Computed values

At the TASK on r²SCAN+rVV10 geometries level, a short-circuited W(110)/Hf0.5Zr0.5O2(001)/W(110) capacitor with a polar Pca2_1 film (8 cation planes thick, ordered alloy, bcc W strained to fit the film, abrupt single-domain model, polarization counted from cubic fluorite, with Mo in place of all the outermost cations and 1 O added for each outermost cation at its top interface, at the top electrode) (remark: the same calculation in r2SCAN+rVV10 missed its lab check; sensitive to spin; includes any change in the interface's bonding) shows an n-type SBH difference between polarization states (away from minus toward the electrode) of -0.02 eV. According to TASK on r²SCAN+rVV10 geometries, a short-circuited Mo(110)/wurtzite Al0.67Sc0.33N(0001)/Mo(110) capacitor (8 cation planes thick, ordered alloy with zigzag chains of the rarer cation, bcc Mo strained to fit the film, single domain, with Si in place of all the outermost cations at its top interface, at the bottom electrode) (remark: the same calculation in r2SCAN+rVV10 missed its lab check; an interface reacted; includes any change in the interface's bonding) has an n-type SBH difference between polarization states (away from minus toward the electrode) of -0.36 eV.